DFT results

We ran r2SCAN+rVV10 on a surface W atom (bonded to 10 W, and to Xe of the adsorbate; level with the adsorbate-free surface's top heavy atom) beside reacted XeF2 (split into Xe (on W) and 2 × F (on W)) on bare W(110) (coverage 0.88 per nm²) (remark: other products may be lower) and found that its shortest W–W bond is 2.64 Å, its length of the longest tungsten–tungsten bond is 3.20 Å and its distance from surface W to the bonded Xe atom of the adsorbate is 3.39 Å.